r²SCAN gives AgAuTe (silver gold telluride) [No. 216] a wavelength at the reflectance minimum of 670 nm and a R_min at the reflectivity dip of 34 %.